Calculated properties

At the optB88-vdW level, the (001) orthorhombic HfTi5In6 surface (Immm, no. 71) (t_film = 19.0 Å) (remark: doubtful: it includes the strain energy of another functional's geometry) shows a surface energy γ of 1.31 J m-2. At the DFT-r2SCAN level, monoclinic MnFeCo5 (P2/m, no. 10) (remark: doubtful) shows a V/N of 11.5 Å3/atom. According to DFT-r2SCAN, the neutral point defect V_Ga (site 3 of 8) in monoclinic ordered GaP0.125As0.75Sb0.125 (Pm, no. 6) (simulation box of 32 atoms) has a mean radial displacement of the defect's first coordination shell (positive outward) of -0.126 Å and a maximum host-atom displacement of 0.166 Å. At the vdW-DF2 level, Ru substituting for S (site 2 of 3) in HfS3 (P21/m) (16.7% Ru) (remark: doubtful: the moment doesn't fit the electron count, so bands are partly filled on this k-mesh) shows a net magnetic moment of the simulation cell (spin only) of 0.932 Bohr magnetons and a largest local magnetic moment (spin contribution) of 0.722 Bohr magnetons. At the PET-OMat-S (machine-learned potential) level, the point defect Si_Ga (9-fold site) in trigonal Mg2Ga (P31c, no. 159) (sublattice concentration 1/18) (remark: doubtful) shows a ΔE_sub of 0.32 eV. At the DFT-r2SCAN level, the point defect Se_P (site 2 of 2) in triclinic Ga2NP (P1, no. 1) (sublattice concentration 1/8) shows a computed largest gap near E_F of 0.641 eV and a computed gap between the highest occupied and lowest unoccupied levels of 0.000 eV. At the rev-vdW-DF2 level, the (010) orthorhombic Pd2PtGe2 surface (Cmc21, no. 36) (t_film = 6.8 Å) (remark: doubtful: it includes the strain energy of another functional's geometry) shows a surface energy γ of 1.11 J m-2. According to DFT-PBEsol, Hf2Zr2CN (Cmmm) has a heat of formation of -1.02 eV per atom.